We ran rev-vdW-DF2 on the elementary step BCl₂* + * → BCl* + Cl* on Co(0001) (remark: this method missed its lab check; the saddle has no imaginary mode on a rigid slab; the saddle is mainly another motion than the bond's breaking) and found that its activation barrier from the adsorbed reactant is 0.02 eV.
When the reaction HI* → H* + I* on Al/Ni-terminated NiAl(110) precovered with 10.7 O per nm² (0.94 nm² of surface per periodic cell) is calculated with RPBE//rev-vdW-DF2 (remark: the surface itself rearranges; an adsorbed state may be short-lived; the saddle is mainly another motion than the bond's breaking; the reactant is unbound in this method, so this means little), the activation barrier from the adsorbed reactant is 0.06 eV.
We ran r²SCAN+rVV10//rev-vdW-DF2 on the reaction MoO(NH3)Cl* → MoO(NH2)Cl* + H* on Mo/N-terminated β-Mo2N(001) (remark: the same calculation in rev-vdW-DF2 missed its lab check) and found that its activation barrier from the adsorbed reactant is 1.15 eV.
We ran optB88-vdW//rev-vdW-DF2 on dissociation of adsorbed CH₃C(CH₃)N into CH₃C(CH₂)N* and H* on Al-terminated Al₃Ta(110) (remark: the same calculation in rev-vdW-DF2 missed its lab check) and found that its activation barrier from the adsorbed reactant is 1.05 eV.
We ran r²SCAN+rVV10//rev-vdW-DF2 on SiF₃CH₃* dissociation to SiF₂CH₃* + F* over F-precovered (14.5 nm⁻²), Si-terminated tetragonal MoSi₂(112) (1.24 nm² of surface per periodic cell) (remark: the same calculation in rev-vdW-DF2 missed its lab check on clean surfaces' barriers; the surface itself rearranges; the layer rearranges into a lower form than its reference; an adsorbed state may be short-lived; the layer has a lower arrangement that the search missed; counts from the reactant's rearranged layer; the top may be too high, as its layer is in a higher form than the reactant's; may include a further rebuilding of the surface) and found that its activation barrier from the adsorbed reactant is 2.61 eV.
When the elementary step N(CH₃)₃* → CH₃N(CH₂)CH₃* + H* at the Al/Rh-terminated (110) surface of RhAl is calculated with RPBE//rev-vdW-DF2, the activation barrier from the adsorbed reactant is 0.99 eV and the energy of the transition state relative to the gas-phase reactant is 0.87 eV.
We ran optB88-vdW//rev-vdW-DF2 on the reaction Ru(C2H5)(CO)2* → Ru(CO)2* + C2H5* on Ru(10-15) (remark: the same calculation in rev-vdW-DF2 missed its lab check) and found that its activation barrier from the adsorbed reactant is 0.15 eV.
We ran optB88-vdW//rev-vdW-DF2 on the reaction Mo(CH2CHCH2)Cp(CO)2* → Mo(cyclo[CCHCHCHCH])(CH2CHCH2)(CO)2* + H* on Mo(110) precovered with 4.6 H per nm² (1.75 nm² of surface per periodic cell) (remark: the same calculation in rev-vdW-DF2 missed its lab check on clean surfaces' barriers; a bond is so stretched that an adsorbate may be little more than its pieces; an adsorbed state may be short-lived; the barrier may be far too high, as the path may not begin at the reactant's lowest pose) and found that its activation barrier from the adsorbed reactant is 1.16 eV.
When the reaction Al(hfac)* → Al* + hfac* on Ir(111) (hfac: hexafluoroacetylacetonate) is calculated with r²SCAN+rVV10//rev-vdW-DF2 (remark: the same calculation in rev-vdW-DF2 missed its lab check), the activation barrier from the adsorbed reactant is 1.65 eV.
We ran RPBE//rev-vdW-DF2 on C–N bond scission of adsorbed CN to C* and N* on W(110) and found that its activation barrier from the adsorbed reactant is 1.49 eV.
We ran optB88-vdW//rev-vdW-DF2 on SiCl₃CH₂CHCH₂* → CH₂CHCH₂* + SiCl₃* on Co/Si-terminated CoSi₂(110) (remark: the same calculation in rev-vdW-DF2 missed its lab check; only an estimate, as no saddle converged) and found that its activation barrier from the adsorbed reactant is 1.16 eV and its energy of the transition state relative to the gas-phase reactant is -0.33 eV.
We ran RPBE//rev-vdW-DF2 on dissociation of adsorbed CH₃CHC into CH₂CHC* and H* on Si-terminated Mo₃Si(110) and found that its activation barrier from the adsorbed reactant is 1.07 eV.
When the surface reaction CH₂CC* → CHCC* + H* on the Si-terminated IrSi(011) surface (axes b < a < c) is calculated with RPBE//rev-vdW-DF2, the activation barrier from the adsorbed reactant is 1.56 eV.
When SiH₂Cl₂* dissociation to SiHCl₂* and H* on the Co/Si-terminated CoSi(100) surface at a preadsorbed Cl coverage of 8.5 nm⁻² (1.17 nm² of surface per periodic cell) is calculated with RPBE//rev-vdW-DF2 (remark: the surface itself rearranges; it may split as it lands; getting through the layer probably has a higher barrier; the reactant is unbound in this method, so this means little; the top lies below the separated reactants or products), the activation barrier from the adsorbed reactant is 1.96 eV.
When the SiI₂CH₂CHCH₂* → CH₂CHCH₂* + SiI₂* reaction on silicon-terminated MnP-type RhSi(011) (axes b < a < c) is calculated with rev-vdW-DF2 (remark: this method missed its lab check; the barrier may be far too high, as the path may not begin at the reactant's lowest pose), the activation barrier from the adsorbed reactant is 0.59 eV.
When the reaction Ta(NH2)Cl2* → Ta(NH)Cl2* + H* on N-terminated ε-TaN(10-11) is calculated with rev-vdW-DF2 (remark: this method missed its lab check), the activation barrier from the adsorbed reactant is 0.94 eV.
When the elementary step OCHNCHO* + * → CHNCHO* + O* on Cu(111) is calculated with RPBE//rev-vdW-DF2, the activation barrier from the adsorbed reactant is 2.44 eV.
When the elementary step CH₂C(O)O* + * → CHC(O)O* + H* on Rh(211) is calculated with optB88-vdW//rev-vdW-DF2 (remark: the same calculation in rev-vdW-DF2 missed its lab check), the activation barrier from the adsorbed reactant is 0.86 eV.
We ran RPBE//rev-vdW-DF2 on TiCl* → Ti* + Cl* on the Si-terminated C49-TiSi₂(021) surface (a < c < b) (remark: the surface itself rearranges) and found that its activation barrier from the adsorbed reactant is 1.53 eV.
When the surface reaction PH₃* → PH₂* + H* on the Si-terminated PtSi(011) surface (axes b < a < c) is calculated with r²SCAN+rVV10//rev-vdW-DF2 (remark: the same calculation in rev-vdW-DF2 missed its lab check), the activation barrier from the adsorbed reactant is 0.38 eV and the energy of the transition state relative to the gas-phase reactant is -0.62 eV.
When the reaction Ni(iPr-dad)2* → Ni(CH3CH(CH3)NCHCHNC(CH3)CH3)(iPr-dad)* + H* on Ni/Si-terminated NiSi(111) precovered with 13.0 Si per nm² (1.54 nm² cell, iPr-dad: 1,4-diisopropyl-1,4-diazabutadiene) is calculated with r²SCAN+rVV10//rev-vdW-DF2 (remark: the same calculation in rev-vdW-DF2 missed its lab check on clean surfaces' barriers; the search may have missed a lower arrangement of the layer), the activation barrier from the adsorbed reactant is 0.17 eV and the energy of the transition state relative to the gas-phase reactant is -0.98 eV.
When the reaction CoCp(CO)2* → Co(cyclo[CCHCHCHCH])(CO)2* + H* on Al/Co-terminated CoAl(110) is calculated with RPBE//rev-vdW-DF2 (remark: the program warned about an electronic state; it probably has a faster way to split), the activation barrier from the adsorbed reactant is 0.60 eV.
When Al(acac)(CH₃)₂* → Al(CH₃)₂* + acac* on the Al/Sc-terminated Al₃Sc(111) surface (acac: acetylacetonate) is calculated with r²SCAN+rVV10//rev-vdW-DF2 (remark: the same calculation in rev-vdW-DF2 missed its lab check; an earlier saddle may be higher), the activation barrier from the adsorbed reactant is 0.36 eV and the energy of the transition state relative to the gas-phase reactant is -1.24 eV.
We ran RPBE//rev-vdW-DF2 on the reaction Cu(acac)2* → Cu(CH3C(O)CHC(CH2)O)(acac)* + H* on Al-terminated θ-CuAl2(001) precovered with 1.1 acac per nm² (1.83 nm² cell, acac: acetylacetonate) (remark: it may split as it lands) and found that its activation barrier from the adsorbed reactant is 1.10 eV.
We ran rev-vdW-DF2 on dissociation of adsorbed CHC into C2* and H* on Si-terminated NiSi₂(111) (remark: this method missed its lab check) and found that its activation barrier from the adsorbed reactant is 1.29 eV.
We ran RPBE//rev-vdW-DF2 on the elementary step CH₃NH* → CH₂NH* + H* at the N/Ti-terminated (100) surface of TiN and found that its activation barrier from the adsorbed reactant is 1.13 eV.
We ran r²SCAN+rVV10//rev-vdW-DF2 on the elementary step CH₃Cl* → CH₃* + Cl* on the Si-terminated (210) surface of HfSi (cell with b < c < a) (remark: the same calculation in rev-vdW-DF2 missed its lab check) and found that its activation barrier from the adsorbed reactant is 0.72 eV and its energy of the transition state relative to the gas-phase reactant is -0.14 eV.